{"compound": "CsZr2Br9", "space_group": "P2/c, No. 13", "method": "GW (G0W0 from r2SCAN)", "computed band gap [eV]": 4.8}
{"compound": "SrGa4O7", "space_group": "C2/c, No. 15", "method": "DFT-HSE06", "computed band gap [eV]": 4.4}